Calculated properties

CoAl (space group Pm-3m, No. 221), free-standing wire, 1.31 nm across and running along [110],, 48 atoms per repeat, as Al24Co24 by PBEsol => bond deficit of the ideal cut normalised to the bulk bond count (r_cut = 2.93 Å) 20 %, ratio of undercoordinated to total atoms Nuc/N_tot for the ideal bulk truncation 58 %
TiN (space group Fm-3m, No. 225), free-standing wire, 0.59 nm across and running along [100],, 12 atoms per repeat, as Ti6N6 by r²SCAN => bond deficit of the ideal cut normalised to the bulk bond count (r_cut = 2.54 Å) 28 %, ratio of undercoordinated to total atoms Nuc/N_tot for the ideal bulk truncation 100 %
WSi2 (space group I4/mmm, No. 139), free-standing wire, 0.58 nm across and running along [110],, 9 atoms per repeat, as W3Si6 by r²SCAN => bond deficit of the ideal cut normalised to the bulk bond count (r_cut = 3.13 Å) 47 %, ratio of undercoordinated to total atoms Nuc/N_tot for the ideal bulk truncation 100 %
NiSi2 (space group Fm-3m, No. 225), free-standing wire, 0.81 nm across and running along [110],, 15 atoms per repeat, as Ni5Si10 by r²SCAN => bond deficit of the ideal cut normalised to the bulk bond count (r_cut = 2.8 Å) 30 %, ratio of undercoordinated to total atoms Nuc/N_tot for the ideal bulk truncation 80 %
MoP (space group P-6m2, No. 187), free-standing wire, 0.76 nm across and running along [0001],, 10 atoms per repeat, as Mo5P5 by r²SCAN => bond deficit of the ideal cut normalised to the bulk bond count (r_cut = 2.94 Å) 27 %, ratio of undercoordinated to total atoms Nuc/N_tot for the ideal bulk truncation 80 %
Ta (space group Im-3m, No. 229), free-standing wire, 1.52 nm across and running along [100],, 33 atoms per repeat by r²SCAN => bond deficit of the ideal cut normalised to the bulk bond count (r_cut = 3.44 Å) 19 %, ratio of undercoordinated to total atoms Nuc/N_tot for the ideal bulk truncation 61 %
Ir (space group Fm-3m), free-standing 0.97 nm diameter [110] nanowire, 14 atoms per repeat by r²SCAN => bond deficit of the ideal cut normalised to the bulk bond count (r_cut = 3.27 Å) 25 %, ratio of undercoordinated to total atoms Nuc/N_tot for the ideal bulk truncation 71 %
Mo (space group Im-3m, No. 229), free-standing wire, 1.18 nm across and running along [111],, 19 atoms per repeat by r²SCAN => bond deficit of the ideal cut normalised to the bulk bond count (r_cut = 3.28 Å) 23 %, ratio of undercoordinated to total atoms Nuc/N_tot for the ideal bulk truncation 63 %
Al3Ti (space group I4/mmm, No. 139), free-standing wire, 0.61 nm across and running along [110],, D022 structure, 10 atoms per repeat, as Al7Ti3 by r²SCAN => bond deficit of the ideal cut normalised to the bulk bond count (r_cut = 3.24 Å) 47 %, ratio of undercoordinated to total atoms Nuc/N_tot for the ideal bulk truncation 100 %
Al (space group Fm-3m, No. 225), free-standing wire, 0.59 nm across and running along [111],, 12 atoms per repeat by r²SCAN => bond deficit of the ideal cut normalised to the bulk bond count (r_cut = 3.38 Å) 46 %, ratio of undercoordinated to total atoms Nuc/N_tot for the ideal bulk truncation 100 %
Os (space group P63/mmc, No. 194), free-standing wire, 1.24 nm across and running along [0001],, 37 atoms per repeat by r²SCAN => bond deficit of the ideal cut normalised to the bulk bond count (r_cut = 3.21 Å) 20 %, ratio of undercoordinated to total atoms Nuc/N_tot for the ideal bulk truncation 65 %
CuAl2 (space group I4/mcm, No. 140), free-standing wire, 1.35 nm across and running along [001],, 48 atoms per repeat, as Al32Cu16 by r²SCAN => bond deficit of the ideal cut normalised to the bulk bond count (r_cut = 3.06 Å) 17 %, ratio of undercoordinated to total atoms Nuc/N_tot for the ideal bulk truncation 58 %
NbAs (space group I41md, No. 109), free-standing wire, 0.62 nm across and running along [100],, 6 atoms per repeat, as Nb3As3 by r²SCAN => bond deficit of the ideal cut normalised to the bulk bond count (r_cut = 3.16 Å) 33 %, ratio of undercoordinated to total atoms Nuc/N_tot for the ideal bulk truncation 100 %
RhAl (space group Pm-3m), free-standing 0.44 nm diameter [111] nanowire, 6 atoms per repeat, as Al3Rh3 by r²SCAN => bond deficit of the ideal cut normalised to the bulk bond count (r_cut = 3.09 Å) 57 %, ratio of undercoordinated to total atoms Nuc/N_tot for the ideal bulk truncation 100 %
TaP (space group I41md, No. 109), free-standing wire, 0.49 nm across and running along [100],, 4 atoms per repeat, as Ta2P2 by r²SCAN => bond deficit of the ideal cut normalised to the bulk bond count (r_cut = 3.03 Å) 50 %, ratio of undercoordinated to total atoms Nuc/N_tot for the ideal bulk truncation 100 %
IrSi (space group Pnma), free-standing 0.95 nm diameter [100] nanowire, 28 atoms per repeat, as Ir14Si14 by r²SCAN => bond deficit of the ideal cut normalised to the bulk bond count (r_cut = 2.89 Å) 21 %, ratio of undercoordinated to total atoms Nuc/N_tot for the ideal bulk truncation 71 %
PtAl (space group P213), free-standing 0.59 nm diameter [111] nanowire, 16 atoms per repeat, as Al8Pt8 by r²SCAN => bond deficit of the ideal cut normalised to the bulk bond count (r_cut = 3.12 Å) 47 %, ratio of undercoordinated to total atoms Nuc/N_tot for the ideal bulk truncation 100 %
NbSi2 (space group P6222, No. 180), free-standing wire, 0.84 nm across and running along [2-1-10],, 18 atoms per repeat, as Nb6Si12 by r²SCAN => bond deficit of the ideal cut normalised to the bulk bond count (r_cut = 3.14 Å) 33 %, ratio of undercoordinated to total atoms Nuc/N_tot for the ideal bulk truncation 78 %
IrAl (space group Pm-3m), free-standing 0.49 nm diameter [110] nanowire, 6 atoms per repeat, as Al3Ir3 by r²SCAN => bond deficit of the ideal cut normalised to the bulk bond count (r_cut = 3.11 Å) 57 %, ratio of undercoordinated to total atoms Nuc/N_tot for the ideal bulk truncation 100 %
NiSi (space group Pnma), free-standing 0.77 nm diameter [100] nanowire, 20 atoms per repeat, as Ni10Si10 by r²SCAN => bond deficit of the ideal cut normalised to the bulk bond count (r_cut = 2.72 Å) 30 %, ratio of undercoordinated to total atoms Nuc/N_tot for the ideal bulk truncation 80 %
PtSi (space group Pnma), free-standing 1.03 nm diameter [010] nanowire, 20 atoms per repeat, as Pt10Si10 by r²SCAN => bond deficit of the ideal cut normalised to the bulk bond count (r_cut = 2.9 Å) 24 %, ratio of undercoordinated to total atoms Nuc/N_tot for the ideal bulk truncation 65 %
Nb (space group Im-3m, No. 229), free-standing wire, 0.99 nm across and running along [111],, 12 atoms per repeat by r²SCAN => bond deficit of the ideal cut normalised to the bulk bond count (r_cut = 3.45 Å) 29 %, ratio of undercoordinated to total atoms Nuc/N_tot for the ideal bulk truncation 75 %
Ru (space group P63/mmc), free-standing 0.44 nm diameter [2-1-10] nanowire, 3 atoms per repeat by r²SCAN => bond deficit of the ideal cut normalised to the bulk bond count (r_cut = 3.17 Å) 56 %, ratio of undercoordinated to total atoms Nuc/N_tot for the ideal bulk truncation 100 %
ZrN (space group Fm-3m, No. 225), free-standing wire, 0.44 nm across and running along [111],, 10 atoms per repeat, as Zr5N5 by r²SCAN => bond deficit of the ideal cut normalised to the bulk bond count (r_cut = 2.75 Å) 53 %, ratio of undercoordinated to total atoms Nuc/N_tot for the ideal bulk truncation 100 %